* monoclinic AgAuIn2O4 [P2/m, No. 10]: SevenNet-l3i5+D3(BJ) (machine-learned potential) energy of mixing from AgInO2 and AuInO2 in the R-3m structure -11.25 meV/atom
* rhombohedral AgAu3In4O8 [R-3m, No. 166]: OFR2 (remark: doubtful: it includes the strain energy of another functional's geometry) energy of mixing from AgInO2 and AuInO2 in the R-3m structure -9.789 meV/atom